Q: What does r²SCAN give for the (100) face of CaMgZn2Al (I-4m2) (12.6 Å thick layer)?
A: The surface energy σ is 1.02 J/m2.

Q: What does r²SCAN give for the (110) surface of MgNbRuAl (F-43m) (4.4 Å film)?
A: The surface energy σ is 1.84 J/m2.

Task: estimate the GGA-PBEsol result for the (010) surface of Mg3Ga2Al (Ibam) (14.2 Å film).
Answer: surface energy σ 0.72 J/m2

Q: What does r²SCAN+D3(BJ) give for the (001) surface of La3InSn3 (C2/m) (14.7 Å film)?
A: The surface energy σ is 0.93 J/m2.

Task: estimate the HISS result for the (11-20) face of CdZn2S2Te (P3m1) (8.1 Å thick layer) (remark: doubtful: it includes the strain energy of another functional's geometry).
Answer: surface energy σ 0.31 J/m2

Q: What does r²SCAN+SOC give for the (110) surface of Ta5Nb4Pd (P4/mmm) (9.3 Å film)?
A: The surface energy σ is 2.36 J/m2.

Task: estimate the r²SCAN result for the (110) face of LaZn4 (Cmcm) (5.3 Å thick layer).
Answer: surface energy σ 1.02 J/m2

Q: What does r²SCAN+D4 give for the (110) face of Al2SiS (I-42d) (15.7 Å thick layer)?
A: The surface energy σ is 0.93 J/m2.